formula  symmetry  theory  result
orthorhombic Au4 Ga1 Zn8  Pmm2  r²SCAN  Au 5d partial density of states at the Fermi level per eV per Au atom 0.073; Zn 3d partial density of states at the Fermi level per eV per Zn atom 0.005; Ga 4s partial density of states at the Fermi level per eV per Ga atom 0.11; Ga 4p partial density of states at the Fermi level per eV per Ga atom 0.30
orthorhombic In3 Pt1  Cmcm  r²SCAN  Pt 5d partial density of states at the Fermi level per eV per Pt atom 0.13; In 5s partial density of states at the Fermi level per eV per In atom 0.064; In 5p partial density of states at the Fermi level per eV per In atom 0.19
tetragonal Ge3 Ir4 Nb1 Y2  P-4m2  r²SCAN  Y 4d partial density of states at the Fermi level per eV per Y atom 0.60; Nb 4d partial density of states at the Fermi level per eV per Nb atom 1.35; Ir 5d partial density of states at the Fermi level per eV per Ir atom 0.38; Ge 4s partial density of states at the Fermi level per eV per Ge atom 0.048; Ge 4p partial density of states at the Fermi level per eV per Ge atom 0.28
Y2InAl2  P4/mbm  r²SCAN  Y 4d partial density of states at the Fermi level per eV per Y atom 0.75; In 5s partial density of states at the Fermi level per eV per In atom 0.050; In 5p partial density of states at the Fermi level per eV per In atom 0.19; Al 3p partial density of states at the Fermi level per eV per Al atom 0.39
La6Au5In  Immm  r²SCAN  La 5d partial density of states at the Fermi level per eV per La atom 0.94; La 4f partial density of states at the Fermi level per eV per La atom 0.12; Au 5d partial density of states at the Fermi level per eV per Au atom 0.082; In 5s partial density of states at the Fermi level per eV per In atom 0.048; In 5p partial density of states at the Fermi level per eV per In atom 0.41
trigonal Br2 Cd1 H2 O2 Yb1  P3m1  r2SCAN+rVV10  Yb 5d partial density of states at the Fermi level per eV per Yb atom 0.038; Yb 4f partial density of states at the Fermi level per eV per Yb atom 2.95; Cd 4d partial density of states at the Fermi level per eV per Cd atom 0.00; O 2p partial density of states at the Fermi level per eV per O atom 0.013; H 1s partial density of states at the Fermi level per eV per H atom 0.004; Br 4p partial density of states at the Fermi level per eV per Br atom 0.022
tetragonal Au2 Ba1 Sn2  I4/mmm  r²SCAN  Ba 5d partial density of states at the Fermi level per eV per Ba atom 0.43; Au 5d partial density of states at the Fermi level per eV per Au atom 0.10; Sn 5s partial density of states at the Fermi level per eV per Sn atom 0.080; Sn 5p partial density of states at the Fermi level per eV per Sn atom 0.47
tetragonal Rh3 Sc1 Ti2  P4/mmm  r²SCAN  Sc 3d partial density of states at the Fermi level per eV per Sc atom 0.57; Ti 3d partial density of states at the Fermi level per eV per Ti atom 1.15; Rh 4d partial density of states at the Fermi level per eV per Rh atom 0.53
orthorhombic Ta2 Ti2 Zn1  Fmmm  r²SCAN  Ti 3d partial density of states at the Fermi level per eV per Ti atom 0.98; Ta 5d partial density of states at the Fermi level per eV per Ta atom 0.83; Zn 3d partial density of states at the Fermi level per eV per Zn atom 0.013
Co2CrGa  Fm-3m  r²SCAN  Co 3d partial density of states at the Fermi level per eV per Co atom 0.42; Cr 3d partial density of states at the Fermi level per eV per Cr atom 1.00; Ga 4s partial density of states at the Fermi level per eV per Ga atom 0.032; Ga 4p partial density of states at the Fermi level per eV per Ga atom 0.093
tetragonal Cr2 Ga1 Ni9  P4/mmm  r²SCAN  Cr 3d partial density of states at the Fermi level per eV per Cr atom 1.25; Ni 3d partial density of states at the Fermi level per eV per Ni atom 0.98; Ga 4s partial density of states at the Fermi level per eV per Ga atom 0.043; Ga 4p partial density of states at the Fermi level per eV per Ga atom 0.12
MgZrRh4Zn2  P4/mmm  r²SCAN  Zr 4d partial density of states at the Fermi level per eV per Zr atom 0.31; Rh 4d partial density of states at the Fermi level per eV per Rh atom 0.42; Zn 3d partial density of states at the Fermi level per eV per Zn atom 0.010
Ca2MnAlSe5  Cmc21  r²SCAN  Ca 3d partial density of states at the Fermi level per eV per Ca atom 0.028; Mn 3d partial density of states at the Fermi level per eV per Mn atom 0.35; Al 3p partial density of states at the Fermi level per eV per Al atom 0.015; Se 4p partial density of states at the Fermi level per eV per Se atom 0.24
Pt2CuSi4  Cc  r²SCAN  Pt 5d partial density of states at the Fermi level per eV per Pt atom 0.11; Cu 3d partial density of states at the Fermi level per eV per Cu atom 0.090; Si 3p partial density of states at the Fermi level per eV per Si atom 0.25
rhombohedral Co8 La3 Mg1  R3m  r²SCAN  La 5d partial density of states at the Fermi level per eV per La atom 0.35; La 4f partial density of states at the Fermi level per eV per La atom 0.076; Co 3d partial density of states at the Fermi level per eV per Co atom 0.63
RhPt6Ga  Fmmm  r²SCAN  Rh 4d partial density of states at the Fermi level per eV per Rh atom 1.98; Pt 5d partial density of states at the Fermi level per eV per Pt atom 1.08; Ga 4s partial density of states at the Fermi level per eV per Ga atom 0.090; Ga 4p partial density of states at the Fermi level per eV per Ga atom 0.12